* amorphous In-Zn oxide (In:Zn = 1:3), O atom (neighbours Zn at 1.93 Å (which has 4 O), Zn at 2.08 Å (4 O), In at 2.13 Å (4 O), In at 2.48 Å (6 O); 1.81 Å from the defect) at an O vacancy (charge +2; the missing O was bonded to 4 In; nearest metals In at 2.2 Å, In at 2.5 Å, In at 2.6 Å, In at 2.6 Å and Zn at 2.9 Å), 1 eV broadening, energy scale calibrated to ZnO's measured peak: LAK with a full core hole on r²SCAN geometries (remark: not checked against measurements; a learned potential made the glass) O K-edge absorption cross section at the 1st of 2 peaks 1.09 Mb, σ_peak (O K-edge, 2nd of 2 peaks) 0.37 Mb
* substrate-free Hf0.5Zr0.5O2 film 6 cation layers thick, cut parallel to the (001) plane of the monoclinic P21/c crystal, Hf and Zr in alternate planes, with 3 H2O taken up on each face per 27 Å² cell: r²SCAN+rVV10 (remark: not checked against measurements; some molecules are loosely bound and turn easily; sensitive to the arrangement of H) ⟨dM–O⟩ for μ_2-O at the lower-E_vac surface 2.01 Å, Bader charge averaged over O sites bound to 2 cations on the face of lower vacuum level -1.28 e, ⟨dM–O⟩ for μ_3-O at the lower-E_vac surface 2.10 Å, Bader charge averaged over O sites bound to 3 cations on the face of lower vacuum level -1.31 e, average bond length of OH bonded to 2 cations on the surface with the lower vacuum level 2.21 Å, atoms-in-molecules (AIM) charge averaged over OH species bonded to 2 cations on the face with the lower-lying vacuum level -0.70 e
* RhCl(PF3)2* dissociation to Rh(PF3)2* + Cl* on H/Rh(111) with 5.1 H atoms/nm², 1.57 nm² cell: r²SCAN+rVV10//rev-vdW-DF2 (remark: the same calculation in rev-vdW-DF2 missed its lab check on clean surfaces' barriers; the slab's lower magnetic state isn't used) ETS − E(gas-phase reactant) -3.55 eV, ΔETS relative to the clean surface (gas-phase reference for both) 0.11 eV
* low-density amorphous InGaZnO4 (5.53 g/cm³), In atom (bonded to 4 O and 1 H; to 5 O without the defect; 2.00 Å from the defect) at an O vacancy holding two H (charge +2; as one H on metal and a hydroxyl; the missing O was bonded to 4 In; nearest metals In at 2.3 Å, In at 2.3 Å, In at 2.3 Å, In at 2.6 Å and Ga at 3.6 Å): LAK on r²SCAN geometries (remark: such values missed their lab check, which had only other elements; a learned potential made the glass) ¹¹⁵In NQCC (C_Q) -209 MHz